Compound; Case; Functional; Remark; Mean tilt of the tails from the surface normal [degrees]
pristine α-Al2O3(0001); ordered monolayer of the carboxylic acid C7HF5O2 (R-COOH → RCOO* + H*, R = pentafluorophenyl, H* on a surface anion), 3.41 molecules per nm², 2 per cell; rev-vdW-DF2; "this kind of calculation missed its lab check; such tilts were far too large"; 34
bare Cu(100) substrate; ordered monolayer of the carboxylic acid C13H10O2 (R-COOH → RCOO* + ½ H2, R = biphenyl-4-yl), 5.26 molecules per nm², 2 per cell; rev-vdW-DF2; "this kind of calculation missed its lab check; such tilts were far too large"; 7.5